Calculated properties

* one Ru adatom on Ru(0001) with substitutional Au at x = 0.25 in the first atomic layer: r2SCAN+rVV10 (remark: the slab's magnetism may be an artefact; the added element's arrangement is assumed) d_min(adatom–Ru) at the lowest-energy adsorption site 2.34 Å, adsorption height at the most stable site, measured from the clean surface's topmost atom 1.31 Å, net Bader charge at the lowest-energy adsorption site 0.01 e, adatom spin moment magnitude (Hirshfeld) at the preferred adsorption site 0.00 Bohr magnetons
* aluminium nitride, O-on-N substitution neighboring an Al vacancy, charge +1, spin 3/2, about Cs symmetry, nucleus: Al with 4 N at 1.87 to 1.89 Å, 1.89 Å from the atom with the most spin: r2SCAN on HSE06 geometries (remark: a state with opposed spins is lower; the ground state is unsure) aluminum-27 nuclear quadrupole coupling eQV_zz/h 3.79 MHz, local spin population from Voronoi analysis -0.002 electrons